ZrPtS₂Se₂, ultrathin sheet, +0.75% equibiaxial in-plane strain
functional: DFT-LDA
remark: doubtful
CBM depth below vacuum: 5.2 eV

CoI₂, ultrathin sheet
functional: PBE+U
remark: doubtful
CBM depth below vacuum: 4.4 eV

Bi₂Te₂Se, ultrathin sheet, +3% equibiaxial in-plane strain
functional: WC
remark: doubtful
CBM depth below vacuum: 5.7 eV

MoO₃, ultrathin sheet, -0.75% equibiaxial in-plane strain
functional: DFT (PBE)
CBM depth below vacuum: 6.7 eV

GeSe, sheet
functional: DFT (PBEsol)
CBM depth below vacuum: 3.4 eV

MoTe₂, ultrathin sheet
functional: DFT (PBE)
CBM depth below vacuum: 3.8 eV

NbWReS₆, ultrathin sheet, uniaxially strained in-plane by +1%, normal to a shortest lattice vector
functional: DFT-LDA
CBM depth below vacuum: 4.7 eV

SnO, ultrathin sheet, uniaxially strained by +3% along a shortest lattice vector, transverse dimensions unchanged
functional: MS2
CBM depth below vacuum: 2.5 eV

InGaSSe, sheet
functional: DFT-LDA
remark: doubtful
CBM depth below vacuum: 5.0 eV

BiSbSeTe₂, ultrathin sheet
functional: DFT (PBEsol)
remark: doubtful
CBM depth below vacuum: 4.5 eV

BiSbTe3, sheet, -1.5% biaxial strain in its plane
functional: DFT (PBEsol)
CBM depth below vacuum: 4.2 eV

AsCl₃, ultrathin sheet
functional: hybrid DFT (HSE06)
CBM depth below vacuum: 4.0 eV